First-principles data

crystal	space group	system	method	result
CdSnO2	P2_1/m, No. 11	pressure: 4 GPa	PBE	computed direct band gap 0.881 eV
InAlO3	R3, No. 146	(0001) in-plane biaxial strain of -1%	MACE-MPA-0 (machine-learned potential)	cell volume per atom 11 Å³/atom